First-principles data

At the DFT-r2SCAN level, rhombohedral aluminium sulphide (Al2S3) (space group R-3) (remark: doubtful: two programs disagree under PBEsol) shows a mean κ_lat (T = 300 K) of 6.662 W/mK, a lattice thermal conductivity κ⊥ (normal to c) at 300 K of 7.281 W/mK and an isotopically pure lattice thermal conductivity κ_pure at 300 K, averaged over x, y and z of 6.680 W/mK.
According to DFT (LDA), α-Bi2SeO5 (+1.6% biaxial strain in the (100) plane) has a computed VBM–CBM gap of 2.62 eV.
At the DFT-r2SCAN level, monoclinic SrPb2Br5Cl (space group Cm) shows a V/N of 34.9 A^3/atom.
At the B3LYP level, monoclinic Sr3Zn2P4 (space group C2/m) (on the lattice of Ba3Zn2P4) shows a computed VBM–CBM gap of 1.00 eV.